DFT results

1. SrCu [R-3m], -1% uniaxial strain along [0001]: r2SCAN+SOC calculated E_gap 0.00 eV
2. GaAl₅P₆ [P-4m2]: HSE06 hybrid DFT calculated E_gap 2.28 eV
3. ordered ZnSe₀.₇₅Te₀.₂₅ [Cm]: DD-PBE0 calculated E_gap 1.76 eV
4. CsZn₄BiAs₂ [P4/mmm], at 1 GPa: GGA-PBEsol calculated E_gap 0.00 eV
5. YGa4BN6 [P3m1]: HSE06 hybrid DFT calculated E_gap 2.75 eV
6. ordered Cs₀.₅Li₀.₅CuBr₂ [I222], +1% uniaxial strain along [100], other dimensions held: DD-RSH-CAM (remark: doubtful: the differences between the cells may be largely numerical noise or rounding) calculated E_gap 5.89 eV
7. ordered GaTe₀.₇₅Se₀.₂₅ [Pm]: RS-DDH calculated E_gap 1.10 eV
8. Ba₂AlTaO₆ [Pmmm], on the lattice of Pb2AlTaO6: HSE06 hybrid DFT calculated E_gap 2.27 eV
9. SrCu₂ [I4₁/amd]: BLYP calculated E_gap 0.00 eV
10. TiRuAl₆ [P4/mmm]: HISS calculated E_gap 0.00 eV
11. RbNa₂H₃ [Immm], -0.75% uniaxial strain along [001]: r2SCAN0 calculated E_gap 5.03 eV
12. WMo [Fd-3m]: r2SCAN+SOC calculated E_gap 0.00 eV
13. In₃Ga₂AlSb₆ [P-4m2]: GGA-PBEsol calculated E_gap 0.00 eV
14. LiZn₃ [P6₃/mmc]: r2SCAN meta-GGA calculated E_gap 0.00 eV
15. PbTi₂O₅ [Pmmn], at 3 GPa: TPSSh calculated E_gap 2.77 eV
16. CoB2 [P63/mmc]: HSE06 hybrid DFT calculated E_gap 0.00 eV
17. Na4Be4AsP3 [I4mm], at 6 GPa: HSEsol calculated E_gap 2.12 eV
18. Ti₂NbSi₂ [P4/mbm], -1.5% uniaxial strain along [110]: r2SCAN meta-GGA calculated E_gap 0.00 eV
19. CaCl4 [P-1]: TASK calculated E_gap 3.19 eV
20. SrPdP [P6₃/mmc]: HSE06 hybrid DFT calculated E_gap 0.00 eV
21. CsGaSbH [P3m1]: M06 calculated E_gap 1.77 eV
22. LiSc₂BiO₆ [R3], at 8 GPa: HSE06 hybrid DFT calculated E_gap 3.94 eV
23. ordered Zr₂Si₀.₇₅Ge₀.₂₅ [P422]: r2SCAN+SOC calculated E_gap 0.00 eV
24. NbPtNi₄ [F-43m]: GGA-PBEsol calculated E_gap 0.00 eV
25. ZrHfGeS₆ [P3m1]: GW (G0W0@HSE06) calculated E_gap 1.55 eV
26. CdAt₂ [I-42d]: HSE06 hybrid DFT calculated E_gap 2.42 eV
27. NbW₂MoC₄ [Cmm2]: HSE12s+SOC calculated E_gap 0.00 eV
28. CsCdBi [P4/nmm]: r2SCAN+SOC calculated E_gap 0.00 eV
29. Co₂RhAl₃ [P4/mmm]: mBEEF calculated E_gap 0.00 eV
30. Hf₂NbSi [P4/mmm]: HSE06 hybrid DFT calculated E_gap 0.00 eV
31. wurtzite-kesterite Ag₂ZnSiS₄, -3% uniaxial strain along [001], other dimensions held: v2-sregTM calculated E_gap 2.04 eV [observed: unstrained Ag2ZnSiS4 (monoclinic, Pc): band gap = 3.28 eV (direct)]
32. Ti5Si [R32]: optB88-vdW calculated E_gap 0.00 eV